r²SCAN+SOC + Boltzmann transport with a constant mean free path run on LuAgSi (space group P-62m, hexagonal), structure optimized with r2SCAN (remark: the same calculation in r2SCAN missed its lab check; so anisotropic that a polycrystal's value can lie far from the mean) finished: ordinary Hall coefficient for B ∥ a and ωcτ ≪ 1 at 295 K (RH < 0 for electrons) = -38.1 ×10⁻¹⁰ m³/C, ordinary Hall coefficient R0 in the low-field limit (T = 295 K, H ∥ c, negative for electrons) = 60.9 ×10⁻¹⁰ m³/C, orientation-averaged normal Hall coefficient at 295 K (low field, negative for n-type conduction) = -5.08 ×10⁻¹⁰ m³/C
ωB97M-V//ωB97X-D3(BJ) run on gas-phase dissociation RhMeCl2⁻ → RhMeCl⁻ + Cl (remark: not checked against measurements) finished: dissociation energy at 0 K = 4.12 eV
transition-state theory on r²SCAN+rVV10 run on amorphous Si2N2O substrate exposing 1.7 NH2, 3.4 OH and 3.4 NH sites per square nanometer, GeH4 adsorbed, lateral cell area: 1.18 nm² (remark: not checked against measurements; one patch of a glass that a learned potential made; the slab has a lower form) finished: activation energy for molecular desorption from the Arrhenius equation at 250 °C = 0.18 eV, log₁₀ of the Arrhenius prefactor for desorption of the intact molecule, in s⁻¹, at 250 °C = 14.2, log10 of the first-order rate constant for molecular desorption in s⁻¹ at 150 °C = 12.1, log10 of the first-order rate constant for molecular desorption in s⁻¹ at 250 °C = 12.5, log10 of the first-order rate constant for molecular desorption in s⁻¹ at 350 °C = 12.8, log10 of the first-order rate constant for molecular desorption in s⁻¹ at 450 °C = 12.9
HSE06-D3//r²SCAN+rVV10 run on atomic F adsorbed on α-cristobalite SiO2(101) with 4.9 NH2 per nm², 0.61/nm² coverage (remark: not checked against measurements; the surface is metastable, as it has a lower form; at best metastable, as a reacted form is lower in r2SCAN+rVV10) finished: electronic adsorption energy ΔE_ads, exothermic negative = -1.43 eV, adsorption energy with respect to 1/2 F2(g) = -0.66 eV
transition-state theory on ωB97M-V//r²SCAN+rVV10 with a CCSD(T) cluster correction run on Si(100)-(2×1), with one H on each dimer atom, etch step (*Si)2(*SiH)GeF + HF(g) → (*Si)2GeF2 + *SiH2 (HF breaking the Ge-Si dimer bond; Ge in place of the reacting Si atom), 1.18 nm² cell (remark: r2SCAN+rVV10 missed its lab check on barriers) finished: log10 of the rate per vacant site in s⁻¹ for barrier crossing from the gas phase, 1 Torr and 25 °C = -20.5, log10 of the rate per vacant site in s⁻¹ for barrier crossing from the gas phase, 1 Torr and 250 °C = -10.3, log10 of the rate per vacant site in s⁻¹ for barrier crossing from the gas phase, 1 Torr and 600 °C = -4.8, base-10 logarithm of the forward rate constant in s⁻¹ at 25 °C, with the adsorbed state as the initial state = -17.2, base-10 logarithm of the forward rate constant in s⁻¹ at 250 °C, with the adsorbed state as the initial state = -4.4, base-10 logarithm of the forward rate constant in s⁻¹ at 600 °C, with the adsorbed state as the initial state = 2.5
DFT-r2SCAN run on symmetric [010] tilt grain boundary on the (401) plane in rutile TiO2 (remark: not checked against measurements; may depend on the cell's size; a lower structure may exist; the cut leaves faces that lie above the crystal's plain ones; the boundary is a wide layer) finished: interfacial work of separation = 1.38 J m-2
r²SCAN-D4/SMD//B3LYP-D4 run on Si-N cleavage reaction in silicon nitride wet etching by aqueous NH2O⁻ (model cluster Si(NHSiH3)2(OH)-NHSiH3), 3 extra explicit H2O, [etchant] = 1 M, associative pathway (remark: this method missed its lab check) finished: relative Gibbs energy of the post-reaction complex (25 °C, separated reactants as zero) = -29.8 kJ/mol
r²SCAN+rVV10 run on bare Mo(110), bis(acetylacetonato)dioxomolybdenum adsorbed on a full inhibitor layer of (dimethylamino)trimethylsilane (bound by SiMe3(NMe2) → SiC5H14N* + ½ H2; 2.0 per nm²), less one molecule per cell,, 1.54 nm² cell (remark: not checked against measurements) finished: molecular ΔE_ads (negative for binding) = -5.73 eV
r²SCAN+rVV10 run on polar Pca2₁ phase of HfO2 with 6.25 cat.% La and 6.25 cat.% Ta, (001) film, in-plane biaxial strain 0%, a single quasi-random Hf28La2Ta2O64 configuration (remark: not checked against measurements) finished: mean strain-clamped static permittivity, electronic plus ionic = 22.9, static dielectric constant perpendicular to the film plane at constant strain = 23.3, orientationally averaged ε∞ = 4.79, static relative permittivity εr along the long axis a at constant strain = 20.2, static dielectric tensor component ε22 at constant strain = 25.1, κ along the polar axis c (static, fixed strain) = 23.3
DFT-HSE06 run on β-Si3N4, C_{N} center, charge 0, spin 1/2, on the N site with 3 Si at a mean 1.73 Å, about C3h symmetry, nucleus: Si with 3 N at 1.73 to 1.74 Å and 1 C at 1.81 Å, 1.81 Å from the atom with the most spin, mean of 3 alike finished: integrated spin magnetization in the atom's Voronoi volume = 0.018 electrons, atomic s spin population ρs (PAW sphere) = -0.004 electrons, PAW-sphere p spin population of the atom = -0.004 electrons, integrated d spin density inside the atomic PAW sphere = 0.010 electrons
a collision-limit estimate on ωB97M-V//PBE0-D3(BJ) with Lindemann falloff run on gas-phase reaction Co(tmeda)Cl2 → CoCl2 + tmeda, tmeda: tetramethylethylenediamine (remark: not checked against measurements; unsure, as CCSD(T) disagrees) finished: lg(k_upper / s⁻¹) at 300 °C, 100 Pa of N2 = -0.8
HISS run on an O vacancy holding two H in amorphous In-Ga-Zn oxide (In:Ga:Zn = 1:1:4), mean over sites (remark: a learned potential made the glass; not checked against measurements) finished: Ec − ε(+2/0) = -0.05 eV, EC − ε(+2/0) after any downhill hop in each charge state = 0.03 eV
DFT-HSE06 run on N occupying the oxygen site in a-InGaZnO4 cooled from the melt at 270 K/ps, mean over 5 sites with 1 In + 1 Ga + 2 Zn around the defect's anion, Fermi level at the conduction band minimum, against ½N2 and ½O2 (remark: a learned potential made the glass; not checked against measurements, and a related check on crystals missed) finished: energy required to form the defect in charge state -1 = 3.72 eV
scalar-relativistic r²SCAN run on isolated H⁰–Sb⁰ atom pair, head-on approach along the lowest potential curve found, at the stated c.m. energy (remark: not checked against measurements) finished: distance of closest approach r0 at E = 1 eV = 1.222 Å, distance of closest approach r0 at E = 3 eV = 1.144 Å, distance of closest approach r0 at E = 10 eV = 0.984 Å, distance of closest approach r0 at E = 30 eV = 0.777 Å, distance of closest approach r0 at E = 100 eV = 0.534 Å, distance of closest approach r0 at E = 300 eV = 0.3573 Å
DFT-HSE06 run on monoclinic HfO2 (space group P21/c), Ti on Hf's site next to a vacancy of O, charge 0, spin 1, on the O site with 3 Hf at a mean 2.08 Å, about C1 symmetry, nucleus: O with 4 Hf at 2.12 to 2.32 Å, 4.33 Å from the atom with the most spin finished: ¹⁷O isotropic hyperfine coupling constant = -5.50 MHz, ¹⁷O dipolar hyperfine coupling T (A∥ = a_iso + 2T) = -1.89 MHz, CQ(¹⁷O) = -0.87 MHz, asymmetry parameter of the electric-field-gradient (EFG) tensor = 0.69, integrated spin magnetization in the atom's Voronoi volume = 0.060 electrons, atomic s spin population ρs (PAW sphere) = 0.001 electrons
r²SCAN-D4//ωB97X-D3(BJ) run on gas-phase metathesis [Pt(acac)2] + AlH3 → [PtH(acac)] + AlH2(acac), acac: acetylacetonate (remark: not checked against measurements) finished: ΔH of reaction at 298 K = -83.9 kJ/mol
DFT-r2SCAN run on wurtzite GaN, interstitial P (P_{i}) diffusion, path: the lowest for long-range travel within one plane, charge +3 (remark: a rival form or path lies close; not checked against measurements) finished: migration barrier at a hydrostatic volumetric strain of -1.5% = 1.077 eV, Em at +2% biaxial (001) in-plane strain = 0.541 eV
rev-vdW-DF2 run on C2H6* dissociation to C2H5* + H* at the (211) surface of iridium finished: C–H distance in the transition state, breaking bond = 1.45 Å, ν_imag of the transition state (magnitude, slab frozen) = 825 1/cm, net charge on the adsorbate at the saddle point (Bader partitioning) = 0.03 e, change in forward activation energy on including zero-point energy = -0.10 eV
rev-vdW-DF2//r²SCAN+rVV10 run on clean Cu(111), reaction [C6H13S]* + HfCl4 → Cl* + [C6H13S]HfCl3 at a full inhibitor layer of hexanethiol (bound by HexSH → C6H13S* + ½ H2; 6.1 per nm²), lateral cell area: 1.48 nm² (remark: not checked against measurements; from a constrained structure, not a true saddle) finished: ΔE‡ relative to the separated reactants = 3.33 eV, activation energy Ea referenced to the adsorbed state = 3.58 eV
optB88-vdW//rev-vdW-DF2 run on Ru(EtCp) adsorbed on Al-terminated RuAl(100) (remark: the same calculation in rev-vdW-DF2 missed its lab check) finished: formation energy relative to Ru(s), CH4(g) and H2(g) = 5.64 eV
DFT-r2SCAN run on Zn-doped (20-21)[1-210] symmetric tilt GB in hcp Ru, solute replacing Ru at 1.3 Å from the GB plane, coverage of 1 atom per 0.72 nm² (remark: this method missed its lab check) finished: segregation energy from substitutional solution in bulk ruthenium (negative when the solute is bound) = -0.48 eV
harmonic transition-state theory on r²SCAN+rVV10//rev-vdW-DF2 run on H atom transfer from adsorbed SiH2F2 to the Si-terminated NiSi2(111) surface, leaving SiHF2* (remark: the same calculation in rev-vdW-DF2 missed its lab check on barriers) finished: log10 of the forward rate constant in s⁻¹ at 200 °C = 5.9, log10 of the forward rate constant in s⁻¹ at 300 °C = 6.9, log10 of the forward rate constant in s⁻¹ at 400 °C = 7.6, base-10 logarithm of the per-site reverse rate constant in s⁻¹ at 300 °C and unit coverages = 0.3, log10 of the reaction probability per incident gas molecule at 300 °C = -6.4
r²SCAN+rVV10//rev-vdW-DF2 run on reaction Hhfac* → hfac* + H* on Al-terminated θ-CuAl2(001), Hhfac: hexafluoroacetylacetone (enol), hfac: hexafluoroacetylacetonate (remark: not checked against measurements; the surface itself rearranges) finished: ΔrE for separately adsorbed species = -0.43 eV
PBEsol (partly with r²SCAN force constants) + T-matrix and Boltzmann transport run on 3C-SiC (space group F-43m), Ta on Si's site, charge +1, no free-carrier scattering, 1e20 defects/cm³ (remark: the same calculation in r2SCAN missed its lab check on dopants that give free carriers; from a small supercell, whose images affect the defect strongly) finished: lattice thermal conductivity κL at 300 K in the mass-only approximation for defect scattering = 166 W/mK
r²SCAN with HSE06 band edges run on ordered Hf0.5Zr0.5O2 (space group P-1, triclinic), B_{O} center, ordered alloy, 2i site coordinated by 1 Hf, 2 Zr and 1 O, mean distance 2.20 Å (remark: a further charge may be stable) finished: highest thermodynamically stable charge state = 5 e, lowest stable charge state = -3 e
CCSD(T)//PBE0-D3(BJ) run on gas-phase reaction NiCl2(thf) → NiCl2 + THF, thf: tetrahydrofuran (remark: the program warned about an electronic state) finished: bond dissociation energy at 298 K (as an enthalpy) = 123.5 kJ/mol
HSE06 on r²SCAN+rVV10 geometries run on Al0.75Sc0.25N (wurtzite), Y content 2.08% of cation sites, stress-free, one Al35Sc12YN48 SQS, homogeneous ferroelectric reversal along the path through the layered-hexagonal nonpolar reference finished: calculated band gap Eg (at the transition state) = 3.10 eV
PBE0-D3(BJ) run on gaseous Hf(MeCp)(OtBu)3 finished: electric dipole moment = 0.48 D, orbital energy of the HOMO = -6.48 eV, calculated HOMO–LUMO gap = 6.20 eV, zero point energy = 1280.2 kJ/mol, absolute entropy at 298 K (standard state) = 784 J/(mol K), harmonic wavenumber of the most intense infrared absorption = 1230 1/cm
r²SCAN+rVV10 run on vacancy-compensated Al-doped Hf0.5Zr0.5O2 in the antipolar Pbca structure, 6.25% Al on cation sites, 1.56% V_O on O sites, film constrained in plane to the (001) net of the polar phase, biaxially strained by 0%, own lowest-energy orientation, alloy modeled by one Hf15Zr15Al2O63 SQS finished: effective coordination number (ECN) of O = 3.3, mean O bond length = 2.116 Å
B3LYP-D4/C-PCM run on first transition state in the aqueous cleavage of the Si-Cl bond of Si(OSiH3)2(OH)-Cl (a cluster model of SiO2 with leftover Cl) by HF, 3 further explicit waters, etchant at 1 mol/L, associative path; at this point: Si-F forms and 2 H transfers finished: Si–Cl(leaving group) distance = 2.142 Å, magnitude of the unstable-mode frequency = 211 1/cm, r(Si–F, forming) = 2.228 Å, ∠(incoming group···central atom–leaving group) = 176 °
HSE06 ΔSCF on r²SCAN+rVV10 geometries run on clean α-Al2O3(0001) slab, Al atom (in CH3Al; bonded to C, and to 3 O of the surface) of reacted AlMe3 (split into CH3Al (on O) and 2 × CH3 (on Al)), adsorption density 0.73 nm⁻² (remark: its lab check passed, but had no case like this; its calibration, in a metal, may not carry over; other products may be lower) finished: Al 2p3/2 binding energy (referenced to the vacuum level of the adsorbate-free surface, calibrated to one measured line) = 78.80 eV
harmonic transition-state theory on r²SCAN+rVV10//rev-vdW-DF2 run on the reaction Mo(NH2)(OH)* → Mo(H2O)(NH)* on Mo/N-terminated β-Mo2N(001) (remark: the same calculation in rev-vdW-DF2 missed its lab check on barriers) finished: log10 of the reverse rate constant in s⁻¹ at 300 °C = 8.9